Simulation summary

According to PBEsol, neutral Vac_Ca in a sheet of CaPS₃ (40-atom cell) has an ionization potential of 6.66 eV.
At the HSE06 level, the (110) face of Sr₂SnO₄ (Cmce, No. 64) (5.2 Å film) shows an ionization potential of 5.33 eV.
According to PBEsol, the (100) face of Pb₅S₂Se₃ (Immm, No. 71) (8.5 Å film) has an ionization potential of 4.71 eV.
According to HSE06, the (100) surface of AgZnPS4 (I-4) (11.3 Å film) has an ionization potential of 6.81 eV.